We ran r2SCAN on substitutional Zn on the Cd site (ZnCd) in Pb3CdSeTe3 (space group Pmmm, No. 47) (1 out of 4) and found that its lattice constant a is 4.439 Å, its lattice constant b is 6.381 Å, its lattice constant c is 8.928 Å, its mean distance from the doped site to its 6 nearest neighbours is 2.963 Å and its change in volume per atom is -0.558 %. When substitutional I on the Se site (ISe) in NaYSSe (space group R3m, No. 160) (1 out of 7) is calculated with r2SCAN, the lattice constant a is 4.056 Å, the lattice constant c is 20.50 Å, the mean distance from the doped site to its 6 nearest neighbours is 3.130 Å and the change in volume per atom is 1.014 %.